Compound, System, Theory, Remark, Energy as two hydroxyls less that as the whole molecule [eV]
one absorbed water molecule (undissociated or split into a hydroxyl pair) in amorphous InGaZnO₄ prepared at a cooling rate of 270 K/ps, "at a site beside a void where it rests at charge 0 as two hydroxyls, with O bonded to Ga at 1.85 Å, In at 2.09 Å, and O bonded to Zn at 1.96 Å, Zn at 2.01 Å, Zn at 2.15 Å", HSE06 hybrid DFT, "a learned potential made the glass; not checked against measurements, and a related check on crystals missed; one site in one model", -1.34